## V17S32 in C2/m
r2SCAN results
largest atomic moment: 1.73 μB
magnetisation: 0.28 T
lead of parallel spins over the best other order: 4 meV per magnetic atom

## Tl3ScIn2Se6 in I4/mcm
HSE06 results
computed least direct gap: 1.32 eV
computed band gap with spin-orbit coupling: 1.12 eV

## Hg2Al2Hf9N6 in P-3m1
r2SCAN results
formation energy: -1.3 eV/atom

## Mg3YN3 in P-31m
HSE06 results
computed band gap: 2.8 eV

## CsGa4O4H3F8 (10-1) surface in Pm
r2SCAN results
surface energy: 0.7 J/m2

## Zn16Ca7GeSb16 (121) surface in C2/m
r2SCAN results
surface energy: 0.5 J/m2

## AlCo3Si5 (101) surface in Imm2, without spin polarization
r2SCAN results
surface energy: 1.7 J/m2

## W8CdCu8Ba15O48 in P-4m2
r²SCAN+U results
bulk modulus: 126 GPa

## Mg3B2N4 in I213
HSE06 results
computed least direct gap: 4.96 eV
density: 2.20 g/cm³
energy above competing phases: 140 meV/atom

## TaHfLa2O7F in P-1
HSE06 results
net magnetic moment: 0.0 μB/atom

## TaVO5 in Cmcm
r2SCAN results
net magnetic moment: 0.0 μB/atom

## Ti2ZrCa3N6 (001) surface in Pmmn
r2SCAN results
adsorption energy of whole CH4 in r2SCAN: -0.23 eV

## Y7CaGe8Te24 in R3
r²SCAN+rVV10 results
volume: 33 Å³/atom

## Ta8RbB2Te8 in Pmn21
r2SCAN results
volume: 28 Å³/atom

## GeTe3 (02-21) surface in P-3m1
r²SCAN+rVV10 results
work function: 5.1 eV

## Ru2MnPa (10-11) surface in R-3m
r2SCAN results
remark: perhaps lowered by a distortion
surface energy: 1.6 J/m2